Calculated properties

Calculations on rhombohedral perovskite potassium niobate with BLYP yield a computed electronic band gap of 2.37 eV.
With HISS+SOC, we obtain for PtCu (space group P4/nmm) a computed electronic band gap of 0.00 eV.